Within PBEsol, the (110) surface plane of Al2SbBi [I-42d, no. 122] (d_slab = 17.7 Å) is found to have a calculated E_g of 0.44 eV.
The (001) surface plane of aluminium orthovanadate [C2/m, no. 12] (d_slab = 12.1 Å) was studied in HSE06, where its calculated E_g equals 3.55 eV.
The (10-11) surface plane of alpha-titanium (d_slab = 11.0 Å) was studied in HSE06, where its calculated E_g equals 0.00 eV. Experiment gives bulk Ti (P63/mmc) a band gap of 0 eV (a metal, no gap).
The (110) surface of MnPtCuAl [F-43m] (10.6 Å film) was studied in vdW-DF-cx, where its calculated E_g equals 0.00 eV.